Computed values

According to r2SCAN, cubic pyrochlore Cd₂O₇Re₂ has an enthalpy of formation of -1.55 eV/atom. At the r2SCAN+rVV10 level, Fr2UTe4 (space group I4/mmm) shows an enthalpy of formation of -0.94 eV/atom. At the r2SCAN level, AuLa₂P₃Pt₄ (space group P4̄m2) shows an enthalpy of formation of -0.97 eV/atom. At the r2SCAN level, AlGa₈ (space group P1̄) shows an enthalpy of formation of 0.10 eV/atom. At the r2SCAN+U level, La₅MnO₁₆Os₃ (space group P1̄) shows an enthalpy of formation of -2.71 eV/atom. At the r2SCAN+rVV10 level, RbKTcCl6 (space group P-31c) shows an enthalpy of formation of -1.64 eV/atom. According to r2SCAN, GaS₈Zr₅ (space group C2/m) has an enthalpy of formation of -1.61 eV/atom. At the r2SCAN+U level, FO₇W₃ (space group Cmmm) shows an enthalpy of formation of -2.19 eV/atom. According to r2SCAN+rVV10, CdPuRbTe₃ (space group Cmcm) has an enthalpy of formation of -1.16 eV/atom. According to r2SCAN, AlC₂Mn₃ (space group P6₃/mmc) has an enthalpy of formation of -0.10 eV/atom. As measured, KWCl6 (phase not stated) has a formation enthalpy of -1.29 eV/atom (single crystal). According to r2SCAN+U+rVV10, potassium hexachlorotungstate(V) (KWCl₆) (space group C2/c) has an enthalpy of formation of -1.33 eV/atom. According to r2SCAN+rVV10, tristrontium diantimonide (Sr₃Sb₂) (space group Pnma) has an enthalpy of formation of -1.26 eV/atom. According to r2SCAN, F₄HgNa (space group C2/m) has an enthalpy of formation of -1.87 eV/atom. According to r2SCAN, Y4PtSe3 (space group Cmmm) has an enthalpy of formation of -1.86 eV/atom. At the r2SCAN level, Hg6Si2O7 (space group C2/m) shows an enthalpy of formation of -1.41 eV/atom. At the r2SCAN level, CdFePt₂ (space group P4/mmm) shows an enthalpy of formation of -0.38 eV/atom. At the r2SCAN level, Ni₂Zn₃Zr₂ (space group C2/m) shows an enthalpy of formation of -0.42 eV/atom. According to r2SCAN, NbSn₃Ti₁₂ (space group Pmmm) has an enthalpy of formation of -0.23 eV/atom. At the r2SCAN+rVV10 level, SrCuInTe3 (space group P21/m) shows an enthalpy of formation of -0.82 eV/atom. According to r2SCAN+rVV10, ClK₆O₃ (space group P2₁/m) has an enthalpy of formation of -1.37 eV/atom. According to r2SCAN, Al₆Hf₃V₂ (space group Pmmn) has an enthalpy of formation of -0.40 eV/atom. According to r2SCAN+U, Co₃Li₄O₁₆Sb₂Sn₃ (space group Cm) has an enthalpy of formation of -1.82 eV/atom. According to r2SCAN, Cs2Rb2P2O7 (space group C2/m) has an enthalpy of formation of -2.39 eV/atom. At the r2SCAN+rVV10 level, C₈H₁₄CuN₄O₆ (space group P2₁) shows an enthalpy of formation of -0.54 eV/atom. At the r2SCAN level, GeSSe₂Y₄ (space group P2/m) shows an enthalpy of formation of -1.93 eV/atom. At the r2SCAN level, Ag₂CaZn₄ (space group I4/mmm) shows an enthalpy of formation of -0.19 eV/atom. According to r2SCAN+rVV10, BaHfSSe₂ (space group P4/mmm) has an enthalpy of formation of -1.95 eV/atom. According to r2SCAN+U, CsFeIrO₆ (space group P312) has an enthalpy of formation of -1.07 eV/atom. At the r2SCAN+rVV10 level, GeI₄O₁₂ (space group P1̄) shows an enthalpy of formation of -0.55 eV/atom. At the r2SCAN+U level, NaTiVCl6 (space group C2/c) shows an enthalpy of formation of -1.85 eV/atom. At the r2SCAN+U+rVV10 level, ClCuF (space group Pmmn) shows an enthalpy of formation of -1.26 eV/atom. According to r2SCAN+U, CuO₈W₂Zn (space group P1) has an enthalpy of formation of -1.91 eV/atom.